First-principles data

Crystal; Space group; Theory; Result; experiment
CuO; C2/c, monoclinic; r²SCAN; "density 6.79 g/cm³; energy above competing phases 88 meV/atom; cohesive energy 4.04 eV/atom"; CuO (monoclinic, C2/c): density = 6.4 g/cm³ (298 K), cohesive energy = 3.8272 eV per atom (0 K)
KNi3P2; P-3m1; r²SCAN; "density 4.82 g/cm³; energy above competing phases 48 meV/atom; cohesive energy 4.10 eV/atom; states at Fermi level 0.31 per eV per atom"; -
Ti2PTe2; R-3m, rhombohedral; r²SCAN+D3; "density 5.81 g/cm³; energy above competing phases -9 meV/atom; states at Fermi level 0.40 per eV per atom"; -
TaOCl2; C2/m; vdW-DF3-opt2; "density 5.59 g/cm³; energy above competing phases -9 meV/atom"; -
CuHgSeBr; Pmma, orthorhombic; r²SCAN+D4; "density 6.85 g/cm³; energy above competing phases 22 meV/atom"; CuHgSeBr (orthorhombic): density = 6.9 g/cm³ (X-ray density from lattice parameters, X-ray diffraction)
As2Te11Cl4; C2, monoclinic; r²SCAN+D4; "density 4.85 g/cm³; energy above competing phases 38 meV/atom"; -
Rb(ClO4)He; F-43m, cubic; r²SCAN; "density 2.83 g/cm³; energy above competing phases 44 meV/atom; cohesive energy 2.52 eV/atom"; -
NaCu2O2; Pnma, orthorhombic; r²SCAN; "density 5.12 g/cm³; energy above competing phases -35 meV/atom; cohesive energy 3.91 eV/atom"; -
Nb2O3; R-3c, rhombohedral; r²SCAN; density 6.68 g/cm³; -
Na2CuSiO4; P42/m; r²SCAN; "density 3.39 g/cm³; energy above competing phases 103 meV/atom; cohesive energy 4.77 eV/atom"; -
AlB2-type CaB2; -; r²SCAN; "density 2.80 g/cm³; energy above competing phases 181 meV/atom; cohesive energy 5.03 eV/atom; states at Fermi level 0.29 per eV per atom"; -
NaPr2RuO6; P2_1/c, monoclinic; r²SCAN; "density 6.36 g/cm³; energy above competing phases -38 meV/atom"; -
Na4Co3O8; P4132; r²SCAN+U; "density 4.12 g/cm³; energy above competing phases 85 meV/atom"; -
Ni2AuF6; C2/m, monoclinic; r²SCAN+U; density 6.14 g/cm³; -
ScPt2Ag; Fm-3m, cubic; PBE; "density 13.14 g/cm³; energy above competing phases 143 meV/atom; cohesive energy 5.12 eV/atom; states at Fermi level 0.56 per eV per atom"; -
Li2MoFeAs2; P-4m2, tetragonal; r²SCAN; "density 5.50 g/cm³; energy above competing phases 30 meV/atom; cohesive energy 3.68 eV/atom; states at Fermi level 0.18 per eV per atom"; -
ZrSnB2; P3m1, trigonal; r²SCAN; "density 6.62 g/cm³; energy above competing phases 151 meV/atom; cohesive energy 5.98 eV/atom; states at Fermi level 0.16 per eV per atom"; -
NaCoN; Cmcm, orthorhombic; r²SCAN; "density 2.93 g/cm³; cohesive energy 3.41 eV/atom"; -
Th2IrCl2; P-3m1; r²SCAN+rVV10; "density 8.59 g/cm³; energy above competing phases -30 meV/atom; cohesive energy 6.37 eV/atom; states at Fermi level 0.58 per eV per atom"; -
SrCa2(O2)3; P6_3/mmc, hexagonal; r²SCAN; "density 3.24 g/cm³; energy above competing phases 154 meV/atom; cohesive energy 4.54 eV/atom"; -
Ag2ZnFe2S5; Cc, monoclinic; r²SCAN; "density 4.44 g/cm³; energy above competing phases 35 meV/atom; cohesive energy 3.65 eV/atom"; -
KLuO2; P6_3/mmc, hexagonal; PBE; "density 6.52 g/cm³; energy above competing phases 3 meV/atom; cohesive energy 5.55 eV/atom"; -
Ba2IrH5; Cc, monoclinic; r²SCAN; "density 5.96 g/cm³; energy above competing phases 3 meV/atom; cohesive energy 3.53 eV/atom"; -
Sc(SO4)Cl; Pnma, orthorhombic; r²SCAN+rVV10; "density 2.69 g/cm³; cohesive energy 5.18 eV/atom"; -
HgMoTe; P63/mmc; r²SCAN+rVV10; "density 8.82 g/cm³; energy above competing phases 48 meV/atom; cohesive energy 3.20 eV/atom; states at Fermi level 0.43 per eV per atom"; -
Mn2(CO3)(SO3); R3, rhombohedral; r²SCAN+U; density 3.73 g/cm³; -
Pd3US4; Pm-3n, cubic; r²SCAN; "density 7.62 g/cm³; energy above competing phases -18 meV/atom; cohesive energy 4.68 eV/atom; states at Fermi level 0.26 per eV per atom"; -
InAl4P5; R3m, rhombohedral; r²SCAN; "density 2.91 g/cm³; energy above competing phases 20 meV/atom; cohesive energy 4.02 eV/atom"; -
KFeSiO4; F-43m, cubic; r²SCAN+U+rVV10; density 2.44 g/cm³; -
BeBrF; C2221; r²SCAN+rVV10; "density 3.46 g/cm³; energy above competing phases 34 meV/atom; cohesive energy 4.38 eV/atom"; -
Pb2P2Se6; P2_1/c, monoclinic; r²SCAN; "density 5.88 g/cm³; energy above competing phases -102 meV/atom; cohesive energy 3.17 eV/atom"; density = 6.14 g/cm³
MnF3; C2/m, monoclinic; PBE+U; density 3.53 g/cm³; MnF3 (triclinic, distorted rhombohedral, P-1): density = 3.66 g/cm³ (powder, X-ray diffraction)